Simulation summary

At the DFT-HSE06 level, a Si vacancy near the interface of nitrided SiO2 on the polar faces of 4H-SiC (3.8 Å into the 4H-SiC from interface 2, the C face, (000-1), of 4H-SiC against nitrided SiO2, at a site bonded to 4 C) (remark: one site in one model; this method missed its lab check) shows a vertical -1 → -2 trap level referenced to the VBM of 4H-SiC of 2.79 eV, a Franck-Condon shift in the final state of the -1 → -2 charge transition of 0.37 eV, a vertical -2 → -1 trap level referenced to the VBM of 4H-SiC of 2.05 eV, a Franck-Condon shift in the final state of the -2 → -1 charge transition of 0.37 eV and a total mass-weighted displacement, -1/-2 of 1.0 amu^½ Å. According to LAK on r2SCAN geometries, an O atom (bonded to 1 In and 2 Zn; 3.70 Å from the defect) at interstitial H (charge +1; as a hydroxyl; nearest metals Zn at 2.3 Å, Zn at 2.4 Å, Zn at 2.5 Å, Zn at 2.5 Å and Zn at 2.8 Å) in amorphous In-Zn-O with In:Zn = 1:5 (remark: such values missed their lab check; a learned potential made the glass) has a ¹⁷O C_Q of 3.12 MHz. At the DFT-r2SCAN level, a Ga atom (bonded to 4 O; to 5 O without the defect; 2.12 Å from the defect) at an O vacancy (charge +2; the missing O was bonded to 2 In and 1 Ga; nearest metals Ga at 2.1 Å, In at 2.2 Å, In at 2.3 Å, In at 3.1 Å and Zn at 3.4 Å) in In-Ga-Zn oxide (amorphous, 3:1:1 metal atomic ratio) (remark: not checked against measurements; a learned potential made the glass; without the cell's charged background, about 0.2 eV higher per unit of positive charge; with the core hole its sign may differ) shows an initial-state Ga 1s core-level binding energy shift relative to the Ga average in the defect-free film of -0.05 eV and an initial-state chemical shift of the Ga 1s XPS binding energy from the same atom's defect-free value of 0.05 eV. At the optB88-vdW//rev-vdW-DF2 level, dissociation of adsorbed AlF3 into AlF2* and F* on Al-terminated NiAl(100) (remark: the same calculation in rev-vdW-DF2 missed its lab check) shows an activation energy from the adsorbed reactant of 0.44 eV and a saddle-point energy with respect to the gaseous reactant of -2.35 eV. According to DD-PBE0 on HSE06 geometries, arsenic-site selenium complexed with a gallium vacancy in cubic GaAs (charge -1, spin 1/2, about Cs symmetry, nucleus: As with 4 Ga at 2.45 to 2.47 Å, 4.16 Å from the atom with the most spin, mean of 2 alike) (remark: probably depends on the cell's size; rough, as it's sensitive to the k-mesh) has a quadrupole coupling constant e²qQ/h of ⁷⁵As of 10.0 MHz. According to r2SCAN ΔSCF on r2SCAN+rVV10 geometries, a C atom (bonded to H, 2 C and In; one of 3 alike) of intact adsorbed InCp on adsorbate-free Cu (111) facet (areal coverage of 1.14 per square nanometer) (remark: its lab check passed, but had no case like this; a charge-transfer final state, so the main line may lie higher) has a C 1s core-level binding energy (CLBE, Fermi-level reference, aligned to one measured peak) of 284.50 eV. At the DFT-PBEsol level, the band of the C-H stretch of CH3 bonded to three Mo (the lower in wavenumber of 2 such; one mode per cell) at the reacting site after the step Pt(MeCp)Me3 → Pt(MeCp)Me2* + Me* on bare (110)-oriented Mo (computational cell 1.1 nm² in area) (remark: not checked against measurements; other bonds also changed, which the equation doesn't show; the product may have lower forms) shows an IR intensity per cell from the dynamic dipole normal to the surface of 0.3 km/mol. At the r2SCAN+rVV10 level, a shorted capacitor of wurtzite Al0.67Sc0.33N (0001) on Mo(110) and under Ti-ended TiN(111) (8 cation planes thick, ordered alloy with zigzag chains of the rarer cation, bcc Mo and rock-salt TiN strained to fit the film, abrupt single-domain model, polarized away from the top interface, planes counted from the interface that the polarization points away from) (remark: not checked against measurements; the top electrode is strained by up to 5.6%) shows an average cation charge from Bader analysis in cation layer 7 of 2.22 e and an average cation charge from Bader analysis in cation layer 8 of 2.03 e.